Within RPBE-D3//r²SCAN+rVV10, CF2 adsorbate on monoclinic HfO2(001) bearing 7.6 bridging F per nm² from fluorination (molecularly adsorbed at 0.95 per nm²) (remark: not checked against measurements; one of several forms of this termination; the surface is metastable, as it has a lower form; at best metastable, as a reacted form is lower in r2SCAN+rVV10) is found to have an adsorption energy (negative if bound) of -0.74 eV.
Within r²SCAN+rVV10, the reaction NH2(g) + H* → NH3(g) (abstraction by a radical) at a surface Al atom on AlN(0001) surface with hydrogen adatoms (θ(H) = 3/4, in-plane cell area 1.00 nm²) is found to have a zero-point energy correction to the adsorption energy before reaction of 0.14 eV and a ZPE correction to the reaction energy, separated reactants → separated products of 0.21 eV.
Within PBEsol ΔSCF on r²SCAN+rVV10 geometries, a surface O atom (bonded to H and Si, and to Al of the adsorbate; 3.4 Å below the adsorbate-free surface's top heavy atom) beside intact adsorbed AlMe3 on α-cristobalite SiO2(101) with 2.4 OSiMe3 and 2.4 OH per nm² (coverage 0.61 per nm²) (remark: its lab check passed, but had no case like this; one of several forms of this termination) is found to have an O 1s BE (vs. E_vac of the adsorbate-free surface, one-point calibration to experiment) of 538.74 eV and an O 1s relative binding energy (substrate line set to zero) of 1.51 eV.
the gas-phase dissociation tmeda → CH3NCH2CH2N(CH3)2 + CH3 (parent molecule: tetramethylethylenediamine) was studied in B2GP-PLYP-D3(BJ)//ωB97X-D3(BJ) (remark: not checked against measurements), where its bond cleavage energy at 0 K equals 3.17 eV.